Relaxed structures from a DFT study of an ordered monolayer of the phosphonic acid C12H11O3P (R-PO(OH)2 → RPO3H* + ½ H2, R = biphenyl-4-yl) on bare Al(111)

They can include metastable forms, forms that only their symmetry keeps from distorting, and reference structures, such as a clean host or a free molecule. Many lattices were held, and may come from another functional. Learned potentials proposed many of the starting structures, and made any amorphous part.

A slab (24 Al, 24 C, 20 H, 6 O and 2 P atoms), relaxed in rev-vdW-DF2 with the first 12 atoms held:
76
Lattice="-8.4608 0 0 0 -4.8848 0 0 0 36" pbc="T T F"
Al -5.641 -3.257 1
Al -2.82 -3.257 1
Al 0 -3.257 1
Al -7.051 -0.814 1
Al -4.23 -0.814 1
Al -1.41 -0.814 1
Al -7.051 -4.071 3.303
Al -4.23 -4.071 3.303
Al -1.41 -4.071 3.303
Al -5.641 -1.628 3.303
Al -2.82 -1.628 3.303
Al 0 -1.628 3.303
Al -5.602 -4.848 5.633
Al -7.047 -2.463 5.636
Al -1.368 -2.405 5.64
Al -2.814 -0.02 5.633
Al -0.038 -4.846 5.657
Al -4.265 -2.401 5.655
Al -2.806 -3.233 7.839
Al -7.058 -0.788 7.841
Al -5.64 -3.241 8.184
Al -4.199 -0.773 8.19
Al -8.441 -3.219 8.267
Al -1.4 -0.797 8.254
O -4.234 -0.965 10.113
O -0.038 -3.401 10.199
O -5.712 -3.075 10.181
O -1.472 -0.635 10.257
H -6.443 -4.693 10.641
H -2.269 -2.264 10.698
P -5.368 -1.716 10.809
O -6.669 -0.777 10.763
P -1.176 -4.154 10.899
O -2.483 -3.23 10.852
C -5.006 -1.921 12.55
H -8.09 -1.229 12.543
H -3.679 -0.211 12.597
C -0.855 -4.334 12.659
H -6.293 -3.648 12.831
H -2.048 -2.586 13.131
C -4.164 -0.996 13.184
C -0.057 -0.47 13.2
C -5.629 -2.921 13.308
C -1.404 -3.374 13.524
C -3.961 -1.067 14.562
C -8.273 -0.517 14.574
C -5.411 -2.992 14.684
C -1.146 -3.421 14.889
H -7.649 -1.319 14.978
H -3.302 -0.339 15.042
H -5.898 -3.782 15.262
C -4.587 -2.059 15.333
C -0.354 -4.438 15.44
H -1.578 -2.659 15.54
H -3.123 -3.84 16.822
C -4.398 -2.09 16.811
C -0.13 -4.487 16.911
H -7.285 -2.76 16.952
H -1.427 -1.308 17.232
H -5.653 -0.361 17.16
C -3.598 -3.065 17.427
C -7.774 -3.538 17.544
C -5.014 -1.122 17.617
C -0.766 -0.573 17.698
C -3.394 -3.052 18.808
C -7.577 -3.574 18.925
C -4.831 -1.123 19.001
C -0.584 -0.599 19.082
H -2.751 -3.811 19.259
H -6.926 -2.831 19.391
C -4.011 -2.082 19.599
H -5.324 -0.36 19.605
C -8.214 -4.547 19.698
H -1.094 -1.363 19.673
H -3.855 -2.074 20.681
H -8.065 -4.573 20.781

A slab (24 Al, 24 C, 20 H, 6 O and 2 P atoms), relaxed in rev-vdW-DF2 with the first 12 atoms held:
76
Lattice="-8.4608 0 0 0 -4.8848 0 0 0 36" pbc="T T F"
Al -5.641 -3.257 1
Al -2.82 -3.257 1
Al 0 -3.257 1
Al -7.051 -0.814 1
Al -4.23 -0.814 1
Al -1.41 -0.814 1
Al -7.051 -4.071 3.303
Al -4.23 -4.071 3.303
Al -1.41 -4.071 3.303
Al -5.641 -1.628 3.303
Al -2.82 -1.628 3.303
Al 0 -1.628 3.303
Al -7.048 -2.401 5.624
Al -4.192 -2.398 5.625
Al -1.453 -2.4 5.627
Al -5.632 -0.017 5.626
Al -0.009 -0.016 5.618
Al -2.831 -4.848 5.795
Al -8.446 -3.237 7.85
Al -5.64 -3.239 7.856
Al -2.819 -3.163 8.122
Al -1.35 -0.79 8.161
Al -7.048 -0.807 8.258
Al -4.306 -0.813 8.264
O -2.785 -3.358 9.995
O -1.542 -0.689 10.13
O -4.086 -0.645 10.159
O -6.957 -0.862 10.38
P -2.809 -4.777 10.596
H -6.539 -4.209 10.738
H -0.871 -1.995 10.677
O -6.203 -3.267 10.914
O -0.192 -2.698 11.007
P -7.216 -2.107 11.224
C -2.757 -4.582 12.381
H -4.044 -2.841 12.362
H -1.435 -1.377 12.737
C -3.472 -3.534 12.986
C -7.061 -1.831 12.987
H -5.736 -0.113 12.972
C -1.999 -0.557 13.184
H -8.349 -3.547 13.341
C -6.281 -0.835 13.586
C -7.731 -2.767 13.795
C -3.446 -3.374 14.373
C -1.969 -0.384 14.566
H -4.018 -2.56 14.83
C -6.206 -0.757 14.981
C -2.7 -4.245 15.184
C -7.619 -2.702 15.177
H -1.363 -1.061 15.173
H -5.617 -4.844 15.439
H -8.134 -3.444 15.79
C -6.872 -1.687 15.795
C -2.698 -4.138 16.672
H -1.431 -2.386 16.776
H -3.959 -0.991 16.935
C -1.979 -3.139 17.346
C -6.832 -1.625 17.283
H -8.208 -4.842 17.433
C -3.401 -0.197 17.437
H -5.481 -3.307 17.488
C -6.079 -2.556 18.013
C -7.596 -0.678 17.981
C -1.944 -3.097 18.741
C -3.394 -0.138 18.832
H -1.359 -2.319 19.237
C -6.083 -2.534 19.409
H -3.961 -0.879 19.4
C -7.604 -0.66 19.377
C -2.656 -4.036 19.487
H -8.208 -4.798 19.898
H -5.491 -3.27 19.956
C -6.846 -1.587 20.095
H -2.639 -3.997 20.58
H -6.852 -1.573 21.188

A slab (24 Al, 24 C, 20 H, 6 O and 2 P atoms), relaxed in rev-vdW-DF2 with the first 12 atoms held:
76
Lattice="-1.4101 7.3272 0 -5.6405 0 0 0 0 36" pbc="T T F"
Al -5.641 1.628 1
Al -2.82 1.628 1
Al -4.23 4.071 1
Al -1.41 4.071 1
Al -5.641 6.513 1
Al -2.82 6.513 1
Al -4.23 0.814 3.303
Al -1.41 0.814 3.303
Al -5.641 3.257 3.303
Al -2.82 3.257 3.303
Al -4.23 5.699 3.303
Al -1.41 5.699 3.303
Al -4.244 2.41 5.581
Al -1.377 2.447 5.616
Al -5.668 4.915 5.631
Al -2.795 4.892 5.618
Al -4.215 7.273 5.613
Al -7.048 7.319 5.687
Al -2.83 1.576 7.836
Al -4.254 4.065 7.836
Al -5.597 1.612 8.13
Al -1.481 4.045 8.125
Al -2.86 6.49 8.347
Al -5.636 6.466 8.362
O -5.612 1.574 10.109
O -1.482 4.057 10.111
O -5.663 6.164 10.292
O -2.844 6.796 10.28
H -2.217 2.701 10.598
H -4.88 2.933 10.611
O -2.457 1.726 10.745
P -1.122 0.847 10.85
O -4.643 3.907 10.767
P -5.979 4.785 10.861
H -4.393 1.611 12.516
H -2.717 4.026 12.516
C -0.775 0.84 12.602
C -6.337 4.798 12.61
H -2.789 0.178 13.017
H -4.325 5.464 13.032
C -5.216 1.298 13.165
C -1.898 4.342 13.169
C -1.835 0.487 13.448
C -5.28 5.156 13.459
C -5.083 1.373 14.553
C -2.038 4.274 14.557
C -1.686 0.543 14.824
C -5.436 5.107 14.835
H -4.155 1.763 14.98
H -2.968 3.887 14.981
C -0.488 0.983 15.409
C -0.997 4.669 15.416
H -2.511 0.228 15.466
H -4.616 5.426 15.479
H -3.999 0.213 16.911
C -0.366 1.007 16.881
C -1.124 4.652 16.887
H -3.132 5.447 16.909
H -2.359 1.784 17.217
H -4.773 3.876 17.231
C -4.829 0.584 17.516
C -2.303 5.078 17.517
C -1.448 1.404 17.685
C -5.685 4.259 17.696
C -4.735 0.553 18.905
C -2.401 5.115 18.907
C -1.351 1.382 19.074
C -5.784 4.287 19.085
H -3.823 0.176 19.373
H -3.313 5.494 19.37
C -5.815 0.955 19.691
H -2.19 1.736 19.677
H -4.947 3.937 19.691
C -1.322 4.717 19.697
H -5.743 0.929 20.782
H -1.398 4.748 20.787

A slab (28 Al, 24 C, 20 H, 6 O and 2 P atoms), relaxed in rev-vdW-DF2 with the first 14 atoms held:
80
Lattice="-9.8709 -2.4424 0 0 -4.8848 0 0 0 36" pbc="T T F"
Al -7.051 -5.699 1
Al -4.23 -5.699 1
Al -8.461 -3.257 1
Al -5.641 -3.257 1
Al -2.82 -3.257 1
Al 0 -3.257 1
Al -1.41 -0.814 1
Al -8.461 -6.513 3.303
Al -7.051 -4.071 3.303
Al -4.23 -4.071 3.303
Al -1.41 -4.071 3.303
Al -5.641 -1.628 3.303
Al -2.82 -1.628 3.303
Al 0 -1.628 3.303
Al -8.454 -4.925 5.629
Al -5.656 -4.924 5.633
Al -2.883 -4.858 5.626
Al -0.006 -4.865 5.563
Al -1.408 -2.48 5.606
Al -7.038 -2.426 5.609
Al -4.2 -2.42 5.642
Al -8.463 -3.254 7.821
Al -1.433 -0.809 7.794
Al -5.625 -3.282 7.895
Al -2.8 -3.26 8.174
Al -0.007 -3.237 8.172
Al -7.032 -5.751 8.312
Al -4.28 -5.736 8.29
O -9.778 -5.539 10.09
O -2.708 -3.43 10.142
O -7.225 -5.909 10.202
O -4.201 -5.514 10.223
H -2.027 -1.761 10.739
P -8.585 -6.116 10.87
P -3.085 -4.718 10.9
H -9.78 -3.053 11.005
O -8.82 -2.801 11.046
O -1.811 -0.826 11.032
H -4.839 -2.655 11.977
C -8.536 -5.412 12.513
H -6.381 -5.318 12.587
C -3.428 -4.204 12.573
H -0.822 -2.903 12.713
C -4.297 -3.119 12.809
C -7.311 -5.13 13.13
C -9.732 -5.121 13.183
H -2.079 -0.746 13.474
C -2.742 -4.782 13.652
C -4.424 -2.602 14.096
H -5.069 -1.735 14.264
C -7.287 -4.57 14.406
C -9.7 -4.528 14.441
H -6.326 -4.337 14.873
C -2.874 -4.257 14.931
H -0.767 -1.862 14.958
C -8.479 -4.245 15.075
C -3.684 -3.132 15.172
H -2.351 -4.728 15.767
H -0.154 -4.652 16.007
C -8.459 -3.637 16.423
C -3.687 -2.498 16.505
H -5.793 -1.998 16.523
H -1.573 -2.835 16.811
C -9.354 -2.611 16.771
H -6.855 -4.889 17.131
C -4.844 -1.931 17.063
C -2.489 -2.426 17.242
C -7.556 -4.095 17.394
C -9.358 -6.965 18.061
H -0.182 -3.721 18.319
C -4.802 -1.329 18.321
C -2.443 -1.801 18.486
C -7.562 -3.567 18.684
H -5.719 -5.818 18.76
C -8.47 -2.562 19.025
H -1.493 -1.725 19.021
C -3.604 -1.252 19.035
H -6.852 -3.936 19.428
H -3.576 -5.649 20.011
H -8.476 -2.144 20.034

A slab (28 Al, 24 C, 20 H, 6 O and 2 P atoms), relaxed in rev-vdW-DF2 with the first 14 atoms held:
80
Lattice="-5.6405 -4.8848 0 1.4101 -7.3272 0 0 0 36" pbc="T T F"
Al -4.23 -10.584 1
Al -2.82 -8.141 1
Al 0 -8.141 1
Al -4.23 -5.699 1
Al -1.41 -5.699 1
Al -2.82 -3.257 1
Al 0 -3.257 1
Al -4.23 -8.956 3.303
Al -1.41 -8.956 3.303
Al -2.82 -6.513 3.303
Al 0 -6.513 3.303
Al -4.23 -4.071 3.303
Al -1.41 -4.071 3.303
Al 0 -1.628 3.303
Al -2.781 -9.771 5.636
Al -4.236 -7.372 5.604
Al -1.421 -7.363 5.639
Al 1.359 -7.352 5.587
Al -2.829 -4.862 5.599
Al -0.017 -4.863 5.607
Al -1.414 -2.444 5.75
Al -4.231 -10.596 7.831
Al -4.244 -5.729 7.821
Al -1.417 -5.715 7.914
Al -2.78 -8.135 8.131
Al -0.022 -3.321 8.158
Al 0.044 -8.085 8.365
Al -2.856 -3.357 8.355
O -2.751 -8.156 10.117
O -0.053 -3.275 10.143
O 0.298 -8.252 10.272
O -3.105 -3.178 10.261
H -3.587 -6.8 10.591
H 0.8 -4.618 10.649
O -4.128 -10.191 10.842
O -4.297 -6.104 10.764
P -2.682 -9.51 10.869
P -0.098 -1.902 10.864
H -2.371 -7.034 12.462
C -2.383 -9.199 12.601
H -0.324 -4.323 12.582
C -0.322 -2.153 12.618
H 1.068 -7.345 12.983
C -2.359 -7.9 13.13
H -3.756 -3.988 13.068
C -0.311 -3.426 13.207
C -0.308 -1.013 13.438
C -2.357 -10.299 13.474
C -2.331 -7.707 14.509
C -0.268 -3.552 14.594
C -2.333 -10.098 14.848
C -0.258 -1.148 14.819
H -2.342 -6.688 14.908
H -0.232 -4.551 15.04
C -2.33 -8.8 15.394
C -0.23 -2.419 15.425
H -0.274 -0.253 15.447
H -3.691 -3.634 15.518
H -0.926 -6.935 16.791
C -2.29 -8.614 16.858
C -0.197 -2.532 16.897
H -1.567 -4.206 16.984
H -4.46 -5.767 17.169
H -3.647 -10.248 17.283
C -1.509 -7.598 17.436
C -0.953 -3.51 17.564
C -3.003 -9.475 17.712
C -5.085 -6.513 17.669
C -1.422 -7.465 18.821
C -0.976 -3.567 18.957
C -2.927 -9.333 19.095
C -5.099 -6.578 19.06
H -0.78 -6.69 19.249
H -1.598 -4.314 19.456
H -4.493 -5.876 19.639
H -3.503 -10.001 19.74
C -2.129 -8.332 19.656
C -0.23 -2.658 19.71
H -2.059 -8.229 20.742
H -0.252 -2.701 20.802

A slab (28 Al, 24 C, 20 H, 6 O and 2 P atoms), relaxed in rev-vdW-DF2 with the first 14 atoms held:
80
Lattice="-9.8709 -2.4424 0 0 -4.8848 0 0 0 36" pbc="T T F"
Al -7.051 -5.699 1
Al -4.23 -5.699 1
Al -8.461 -3.257 1
Al -5.641 -3.257 1
Al -2.82 -3.257 1
Al 0 -3.257 1
Al -1.41 -0.814 1
Al -8.461 -6.513 3.303
Al -7.051 -4.071 3.303
Al -4.23 -4.071 3.303
Al -1.41 -4.071 3.303
Al -5.641 -1.628 3.303
Al -2.82 -1.628 3.303
Al 0 -1.628 3.303
Al -5.677 -4.887 5.566
Al -2.774 -4.907 5.583
Al -4.241 -2.454 5.57
Al -1.368 -2.421 5.639
Al -9.867 -7.321 5.731
Al -8.474 -4.878 5.698
Al -7.118 -2.415 5.65
Al -4.234 -5.735 7.793
Al -5.632 -3.273 7.865
Al -2.839 -3.291 7.862
Al -6.952 -5.69 8.139
Al -8.518 -3.345 8.184
Al -0.107 -3.272 8.208
Al -1.572 -0.844 8.481
O -7.094 -5.829 9.998
H -4.063 -2.449 9.991
O -9.65 -5.842 10.122
O -8.393 -3.139 10.075
O -1.878 -0.799 10.358
P -8.321 -6.566 10.574
O -3.962 -2.199 10.964
H -0.859 -3.114 11.125
P -2.531 -1.687 11.418
O -1.594 -2.868 11.817
H -4.305 -4.379 11.959
C -8.259 -6.472 12.351
H -6.718 -4.958 12.368
H -9.783 -3.094 12.667
C -3.858 -4.689 12.906
C -2.938 -0.861 12.937
C -7.416 -5.54 12.974
C -9.141 -2.343 13.136
H -4.831 -3.13 13.997
C -4.169 -3.997 14.07
H -1.711 -2.119 14.203
C -2.395 -1.265 14.164
C -7.483 -5.347 14.351
C -9.216 -7.011 14.507
H -6.8 -4.626 14.802
C -8.411 -6.048 15.147
H -0.068 -0.265 15.078
C -2.747 -5.48 15.332
C -3.607 -4.365 15.31
H -5.674 -2.6 15.811
H -2.357 -0.964 16.283
C -3.876 -3.586 16.539
C -8.542 -5.78 16.603
H -7.293 -4.002 16.607
C -4.974 -2.711 16.644
H -9.817 -2.6 17.03
C -7.884 -4.692 17.209
C -9.311 -6.61 17.441
H -2.108 -4.287 17.575
C -2.992 -3.652 17.632
C -5.184 -1.955 17.796
H -6.042 -6.169 17.851
C -7.953 -4.47 18.582
C -9.407 -6.373 18.811
C -3.192 -2.886 18.779
C -4.295 -2.036 18.87
H -7.405 -3.629 19.013
C -8.72 -5.308 19.395
H -0.133 -4.607 19.429
H -2.471 -2.947 19.599
H -4.456 -1.425 19.761
H -8.777 -5.135 20.472

A slab (28 Al, 24 C, 20 H, 6 O and 2 P atoms), relaxed in rev-vdW-DF2 with the first 14 atoms held:
80
Lattice="-5.6405 -4.8848 0 1.4101 -7.3272 0 0 0 36" pbc="T T F"
Al -4.23 -10.584 1
Al -2.82 -8.141 1
Al 0 -8.141 1
Al -4.23 -5.699 1
Al -1.41 -5.699 1
Al -2.82 -3.257 1
Al 0 -3.257 1
Al -4.23 -8.956 3.303
Al -1.41 -8.956 3.303
Al -2.82 -6.513 3.303
Al 0 -6.513 3.303
Al -4.23 -4.071 3.303
Al -1.41 -4.071 3.303
Al 0 -1.628 3.303
Al -2.864 -9.801 5.597
Al -1.385 -7.359 5.613
Al -4.274 -7.317 5.638
Al -2.846 -4.924 5.595
Al 0.015 -4.884 5.645
Al -1.386 -2.442 5.645
Al 1.394 -7.336 5.713
Al -2.834 -8.171 7.839
Al -2.819 -3.322 7.838
Al -1.399 -5.76 7.921
Al -4.186 -10.607 8.224
Al -0.084 -8.161 8.238
Al -4.195 -5.748 8.16
Al -0.031 -3.372 8.216
O -4.016 -10.456 10.095
O -4.408 -5.885 10.094
O -0.038 -3.18 10.12
O 0.061 -8.335 10.212
P -0.036 -1.735 10.657
H -1.452 -8.711 10.796
H -3.65 -4.786 10.935
P -3.103 -10.179 11.269
O -2.354 -8.794 11.261
O -3.356 -3.92 11.397
H -0.345 -5.155 11.679
H -3.372 -6.892 12.313
C 0.128 -1.683 12.437
C -4.104 -10.177 12.74
C 0.139 -5.201 12.657
H -0.546 -8.637 12.916
C -4.228 -6.751 12.977
C -0.953 -1.487 13.311
H -1.707 -5.039 13.723
C -0.622 -5.129 13.822
C -3.491 -10.245 13.998
H -2.402 -10.322 14.067
C -4.04 -6.778 14.352
H -3.026 -6.91 14.737
C -0.754 -1.525 14.69
C -0.02 -5.153 15.096
C -4.26 -10.183 15.152
C -5.119 -6.637 15.245
H -0.21 -8.728 15.346
H -2.495 -4.031 15.359
H -3.757 -10.196 16.119
C -0.803 -4.96 16.338
C -2.063 -4.333 16.314
H -3.037 -7.837 16.546
C -4.909 -6.749 16.705
C -3.774 -7.404 17.226
H 0.327 -8.141 17.262
H -3.728 -3.565 17.45
C -2.755 -4.058 17.492
C -0.283 -5.324 17.596
C -0.195 -1.338 17.624
H 0.682 -5.83 17.662
C -3.578 -7.529 18.598
C -2.213 -4.407 18.729
C -0.975 -5.051 18.773
H -2.688 -8.044 18.97
C 0.004 -1.457 18.998
C -4.508 -6.998 19.494
H -0.539 -5.338 19.733
H -2.758 -4.19 19.65
H -0.733 -1.035 19.687
H -4.355 -7.094 20.572

A slab (16 Al, 12 C, 10 H, 3 O and 1 P atoms), relaxed in rev-vdW-DF2 with the first 8 atoms held:
42
Lattice="-5.6405 0 0 0 -4.8848 0 0 0 36" pbc="T T F"
Al -2.82 -3.257 1
Al 0 -3.257 1
Al -4.23 -0.814 1
Al -1.41 -0.814 1
Al -4.23 -4.071 3.303
Al -1.41 -4.071 3.303
Al -2.82 -1.628 3.303
Al 0 -1.628 3.303
Al -1.425 -2.457 5.633
Al -5.625 -0.019 5.639
Al -2.86 -4.846 5.661
Al -4.189 -2.397 5.713
Al -5.628 -3.311 7.877
Al -1.454 -0.835 7.868
Al -2.784 -3.299 8.208
Al -4.304 -0.833 8.299
O -2.713 -3.059 10.093
O -4.333 -1.069 10.246
H -4.723 -4.244 11.041
P -3.724 -2.303 10.965
O -4.862 -3.328 11.413
H -1.708 -0.279 11.407
C -2.021 -0.666 12.383
C -2.98 -1.692 12.466
H -0.818 -4.138 13.45
C -1.51 -0.095 13.544
C -3.372 -2.167 13.724
H -4.096 -2.981 13.788
C -1.935 -0.529 14.816
C -2.848 -1.598 14.88
H -5.218 -4.093 15.291
H -3.146 -1.995 15.852
C -1.51 -4.713 16.047
C -0.284 -4.029 16.123
H -3.341 -0.264 17.119
C -2.369 -4.652 17.16
C -5.59 -3.284 17.254
H -4.636 -2.754 17.293
C -2.03 -3.916 18.294
C -0.821 -3.218 18.343
H -2.726 -3.872 19.136
H -0.562 -2.62 19.22

A slab (16 Al, 12 C, 10 H, 3 O and 1 P atoms), relaxed in rev-vdW-DF2 with the first 8 atoms held:
42
Lattice="-5.6405 0 0 0 -4.8848 0 0 0 36" pbc="T T F"
Al -2.82 -3.257 1
Al 0 -3.257 1
Al -4.23 -0.814 1
Al -1.41 -0.814 1
Al -4.23 -4.071 3.303
Al -1.41 -4.071 3.303
Al -2.82 -1.628 3.303
Al 0 -1.628 3.303
Al -4.216 -2.463 5.636
Al -0.016 -0.013 5.632
Al -2.779 -4.841 5.705
Al -1.449 -2.4 5.663
Al -0.05 -3.276 7.874
Al -4.211 -0.867 7.868
Al -2.889 -3.277 8.267
Al -1.351 -0.85 8.261
O -2.989 -3.52 10.208
O -1.302 -0.584 10.162
P -2.394 -4.747 10.955
H -3.374 -1.82 10.968
O -3.547 -0.901 11.319
H -5.609 -3.286 11.74
C -1.834 -4.082 12.514
C -0.642 -3.342 12.603
H -3.632 -4.702 13.548
C -2.707 -4.123 13.609
C -0.333 -2.655 13.778
H -5.052 -2.067 13.83
C -2.4 -3.413 14.763
C -1.216 -2.671 14.873
H -3.075 -3.456 15.618
C -0.95 -1.927 16.128
H -2.874 -0.95 16.128
H -4.647 -2.788 16.465
C -1.93 -1.074 16.662
C -5.392 -2.083 16.836
C -1.699 -0.367 17.841
C -5.168 -1.399 18.032
H -2.461 -4.565 18.22
C -0.495 -0.525 18.531
H -4.233 -1.553 18.575
H -0.316 -4.858 19.456

A slab (16 Al, 12 C, 10 H, 3 O and 1 P atoms), relaxed in rev-vdW-DF2 with the first 8 atoms held:
42
Lattice="2.8203 4.8848 0 -2.8203 4.8848 0 0 0 36" pbc="T T F"
Al 0 1.628 1
Al -1.41 4.071 1
Al 1.41 4.071 1
Al 0 6.513 1
Al 0 3.257 3.303
Al -1.41 5.699 3.303
Al 1.41 5.699 3.303
Al 0 8.141 3.303
Al 0.016 4.885 5.643
Al 1.414 7.318 5.647
Al 1.379 2.46 5.723
Al 2.802 4.896 5.68
Al -1.371 4.034 7.898
Al 0.066 6.497 7.942
Al 0.056 1.571 8.356
Al 1.443 4.09 8.394
O 0.225 1.658 10.242
O 1.253 4.002 10.276
H -1.624 3.719 10.645
P 0.403 2.964 11.03
O -1.031 3.552 11.424
H -1.891 5.393 12.419
C 1.175 2.644 12.604
C -1.488 6.204 13.021
H 1.601 4.723 13.054
C 1.727 3.684 13.37
C -0.748 5.918 14.163
H -0.582 4.876 14.442
C -0.362 8.274 14.519
C -0.149 6.939 14.913
H 0.052 9.09 15.118
H -0.512 3.058 15.451
C 0.724 6.602 16.059
C -0.848 2.342 16.206
H -0.617 5.128 16.902
C 0.35 5.626 16.999
C -0.006 2.016 17.268
H 0.968 2.502 17.351
C 1.188 5.307 18.067
C -0.397 1.059 18.206
H 0.871 4.557 18.796
H 0.264 0.804 19.039

A slab (16 Al, 12 C, 10 H, 3 O and 1 P atoms), relaxed in rev-vdW-DF2 with the first 8 atoms held:
42
Lattice="2.8203 4.8848 0 -2.8203 4.8848 0 0 0 36" pbc="T T F"
Al 0 1.628 1
Al -1.41 4.071 1
Al 1.41 4.071 1
Al 0 6.513 1
Al 0 3.257 3.303
Al -1.41 5.699 3.303
Al 1.41 5.699 3.303
Al 0 8.141 3.303
Al -2.81 4.88 5.644
Al -1.404 7.318 5.648
Al -0.02 4.897 5.678
Al 1.375 7.347 5.719
Al 0.054 1.607 7.908
Al 1.441 4.034 7.929
Al -1.4 4.093 8.399
Al 0.028 6.464 8.368
O -1.534 3.964 10.288
O 0.223 6.523 10.25
H 0.253 1.807 10.657
P 1.079 7.526 11.043
O -0.324 2.016 11.438
H -2.309 5.072 12.475
C 0.289 7.814 12.615
H -0.124 5.723 13.017
C 0.113 9.129 13.057
C -0.26 6.754 13.355
C 2.187 4.499 14.202
H 2.008 5.532 14.503
C -0.998 7.018 14.507
C 1.598 3.457 14.931
H -1.407 6.185 15.087
H -0.862 2.443 15.468
C 0.732 3.767 16.09
C -0.516 3.139 16.236
H 2.082 5.224 16.949
C 1.116 4.723 17.046
C -1.344 3.439 17.317
H 0.504 7.833 17.401
C 0.29 5.018 18.131
C -0.942 4.374 18.273
H 0.614 5.753 18.872
H -1.592 4.608 19.12
